Simulation summary

compound	symmetry	system	method	remark	density of states within about 0.4 eV of the Fermi level [states/eV per atom]
ordered CuSe₀.₂₅Te₀.₇₅	P-6m2, No. 187	-	GGA-PBE	-	0.494
Y3Hf3CoHg2	Amm2	neutral Y-on-Hg antisite, 27-atom cell	GGA-PBEsol	-	1.116
MgB2	Cmmm	-	r²SCAN	-	0.211
TaMoS₂Se₂	P-6m2, No. 187	Sb-on-Mo substitution, 1 in 4	DFT-LDA	doubtful	0.536
Ta₂Se	P4/nmm, No. 129	Te-on-Se substitution, 1 in 8	optB88-vdW	-	0.557
WMo₃Se₃Te₅	Pm, No. 6	neutral Te vacancy (site 3 of 5), 24-atom cell	PBE+D3(BJ)	-	0.410
TiWAl₆	P4/mmm, No. 123	-	r²SCAN	-	0.278
pyrite-type IrO₂	-	Nb-on-Ir substitution, 1 in 8	TPSS	-	0.478
PtMo₃Te₅Se₃	Pm, No. 6	-	vdW-DF	-	0.341
ordered Ta₀.₅Nb₀.₅N	P-6m2, No. 187	-	GGA-PBEsol	-	0.193
L21 LaAg₂In	-	-	SCAN	-	0.399
CuO	P42/mmc	Cl substituting for O, under +1% of biaxial strain in the (001) plane, 6.25% Cl	GGA-PBE	-	0.599
Co2PtPdSi2	P-4m2	Zn substituting for Pd, 1 in 4	GGA-PBE	-	0.427
Ti₂VCN₂	P3m1, No. 156	neutral Ti vacancy (next to 6 N), 24-atom cell	GGA-PBE	-	0.351
NbSiAs	P4/nmm, No. 129	Ge-on-Si substitution, 1 in 8	GGA-PBE	-	0.254
Hf₄TaS₆Te₄	P-3m1, No. 164	Cl-on-Te substitution (site 2 of 2), 1 in 16	r²SCAN+D3(BJ)	-	0.339